First-principles data

crystal & system & method & remark & ²⁹Si isotropic hyperfine coupling constant [MHz] & anisotropic ²⁹Si hyperfine constant b (A∥ = a + 2b) [MHz] \\
\hline
Si & carbon–zinc complex ($\mathrm{C_{i}}$–$\mathrm{Zn_{Si}}$), charge -1, spin 1/2, about C2v symmetry, nucleus: Si with 4 Si at 2.37 to 2.46 Å, 3.84 Å from the atom with the most spin, mean of 2 alike & r2SCAN on HSE06 geometries & a lower, rearranged state exists; the isotropic part lacks core polarization & 5.31 & 0.05 \\